| formula | symmetry | functional | result |
|---|---|---|---|
| RaSrO2 | R-3m | r2SCAN shifted to the HSE06 gap | lowest photon energy with direct absorption coefficient α_dir ≥ 1 μm⁻¹ 3.92 eV; calculated offset of the absorption onset above the band gap 0.09 eV; lowest photon energy with direct absorption coefficient α_dir ≥ 10 μm⁻¹ 4.87 eV; 589 nm absorption coefficient due to k-conserving transitions 0.00 per μm; η_max of an ideal 0.5 μm thick solar cell (direct transitions only) 0.1 % |
| Fe7Al3 | C2/m | DFT (r2SCAN) | elastic tensor component C46 17.2 GPa |